Calculated properties

K4ZnP2 in R-3m, Si substituting for P, 1 in 8 by DFT-PBE (remark: doubtful) → net spin magnetic moment per cell 1 Bohr magnetons
Co, thin film exposing the (110) face, with a thickness of about 8 Å by DFT-PBE → work function 4.37 eV
MoN2W in P3m1, No. 156 by DFT-PBE (remark: doubtful) → Fermi-surface average of v_F 3.334 10⁵ m/s
ScInGa2O6 in R3 by DFT-PBEsol → average ε_∞ 4.656, isotropically averaged refractive index n(λ → ∞) 2.158, n_e − n_o -0.045
SSe2Sn4Te in Pm, No. 6, 2D slab, 1 ML by rev-vdW-DF2 (remark: doubtful) → E_vac − E_VBM 4.58 eV
GaInO3 in R3, No. 146 by DFT (LDA) (remark: doubtful: it includes the strain energy of another functional's geometry) → formation energy from the elements -1.93 eV atom⁻¹
In, (001) film, about 12 Å thick, with Sc for the outermost In by DFT-PBE → work function 3.14 eV
Ba3O9TaTi2 in P4/mmm, No. 123, neutral barium vacancy (site 1 of 2), 30-atom cell, μ_i = μ_i(pure element) by DFT-PBE → energy of formation 3.71 eV
La2Co2O3Se2 in I4/mmm, (100) surface, 6.0 Å film by HSEsol (remark: not the ground state) → magnetization M 0.52 μB per atom
AuI4Li in P21/c, No. 14, 2D slab, number of layers: 2 by PBE+D3(BJ) → CBM depth below vacuum 5.33 eV
CuPt-ordered AsGa2Sb in R3m, No. 160, tin-for-antimony substitution, 25% Sn-doped by MS2 → N(E) within ~0.4 eV of E_F 0.152 states/eV per atom
Al4C2Si, thin film exposing the (11-20) face, ~7 Å thick, indexed on the ordered crystal's axes, outermost Si replaced by Ge by DFT-r2SCAN → E_vac − E_VBM 4.26 eV